Computed values

1. Rb₃AuBr₂ (No. 139), Ba_Rb center (next to 4 Au and 2 Br), 1 in every 15 substituted: HSE06 hybrid DFT (remark: doubtful: it includes the strain energy of another functional's geometry) substitution energy -0.26 eV
2. Ti₈C₅ (No. 166), S_C center (site 3 of 3), 1 in every 10 substituted: r2SCAN meta-GGA substitution energy 0.15 eV
3. TaWMo₂Co₁₂ (No. 187), vanadium-on-molybdenum substitution, 1 in every 6 substituted: r²SCAN+rVV10 (remark: doubtful: it includes the strain energy of another functional's geometry) substitution energy -0.63 eV
4. Mg₂Rh₆C (No. 225), B_C center, 1 in every 4 substituted: DFT-LDA (remark: doubtful: it includes the strain energy of another functional's geometry) substitution energy -0.60 eV